We ran ωB97M-V//r2SCAN+rVV10 on H2 adsorbed on a full inhibitor layer of HCOOH (bound by HCOOH + NH2* → CHO2* + NH3; 4.3 per nm²) on amorphous Si3N4 with 4.3 NH2 and 4.3 NH per nm² (1.16 nm² cell) (remark: r2SCAN+rVV10 missed its lab check on layers' densities and losses; one patch of a glass that a learned potential made; the slab has a lower form) and found that its molecular adsorption energy (negative if bound) is -0.13 eV.
When polar orthorhombic (Pca21) Hf0.5Zr0.5O2 with Eu on 6.25% of the cation sites and compensating vacancies on 1.56% of the O sites (stress-free, one quasi-random Hf15Zr15Eu2O63 cell, single domain, axis 1 the long one and 3 along the polarization as counted from fluorite) is calculated with DFT-HSE06 (remark: not checked against measurements), the piezoelectric modulus e$_{33}$ is -1.30 C/m2, the piezoelectric modulus e$_{31}$ is -1.70 C/m2, the piezoelectric modulus e$_{32}$ is -1.55 C/m2, the piezoelectric modulus e$_{15}$ is -0.29 C/m2 and the piezoelectric modulus e$_{24}$ is 0.56 C/m2.